Calculated properties

With HISS, we obtain for Ag2In(100) surface in Pnma, No. 62 (11.9 Å film) a workfunction of 4.31 eV. With r2SCAN+D3(BJ)-ATM, we obtain for Na2CdTiO4(100) surface in I-4, No. 82 (7.6 Å film) a calculated minimum vertical band gap of 2.776 eV. With DFT-PBEsol, we obtain for BaMgPdAl in R3m, No. 160 a formation energy of -0.40 eV per atom. With r2SCAN+SOC, we obtain for copper substituting for gold (Cu_Au) (site 2 of 2) in SrAuAs in P-6m2, No. 187 (1 in 12) an electronic density of states near the Fermi level (within about 0.4 eV) of 0.112 states/eV per atom. Calculations on a sheet of InSbSSe2 in P3m1 (2 layers) with r2SCAN+D3(BJ) yield a mean nearest-neighbour distance of 2.730 Å, a thickness excluding van der Waals radii of 15.80 Å and a mean spacing of neighbouring layers of 9.431 Å. Calculations on LiAgPbMnCl6 in R3, No. 146 with PBEsol+U (remark: doubtful: it includes the strain energy of another functional's geometry) yield a ΔE_mix vs. R-3 Ag2PbMnCl6 and R-3 Li2PbMnCl6 of 1.852 meV/atom. Calculations on antimony substituting for tantalum (Sb_Ta) in TaSi2 in P3112, No. 151 (1 in 9) with OFR2 yield an electronic density of states near the Fermi level (within about 0.4 eV) of 0.309 states/eV per atom. With N12, we obtain for Zr6CO2(10-10) surface in P-31m, No. 162 (19.5 Å film) (remark: doubtful: it includes the strain energy of another functional's geometry) a surface energy of 1.75 J/m². With r2SCAN-L, we obtain for hexagonal ZrO in P-62m, No. 189 (remark: doubtful: the average over energy may be far from the value at the Fermi level itself, and can even change the other way) an electronic density of states near the Fermi level (within about 0.4 eV) of 0.065 states/eV per atom. Calculations on a neutral Ge-on-Sn antisite (3-fold site) in SnGe3S2Se2 in Cm (32-atom cell, from the pure elements) with DFT (LDA) (remark: doubtful: it includes the strain energy of another functional's geometry) yield a defect formation energy of 0.56 eV. Calculations on a thin film exposing the (100) face of TiIrAu (about 13 Å thick (on the ordered crystal's own axes), with Cu for the outermost Au) with hybrid DFT (HSE06) yield a calculated band gap of 0.00 eV. Calculations on CrAs2 in Pnn2, No. 34 with SCAN+rVV10 yield a largest local spin magnetic moment μ_spin of 2.592 Bohr magnetons. With DFT (r2SCAN), we obtain for Sr2CdTeO6 in C2/m, No. 12 a formation energy of -2.17 eV per atom. Calculations on Cu substituting for Ge in GeSb4S7 in P-3m1 (1 in 4) with r2SCAN+rVV10 yield a calculated width of the largest electronic gap close to EF of 0.576 eV and a calculated energy gap between occupied and unoccupied states of 0.000 eV. With sX-LDA, we obtain for RbAlSbH(11-20) surface in R3m, No. 160 (13.1 Å film) an ionization energy of 4.03 eV. Calculations on Ru3Ir(100) surface in Pmmn, No. 59 (4.3 Å film) with hybrid DFT (HSE06) yield a workfunction of 5.16 eV.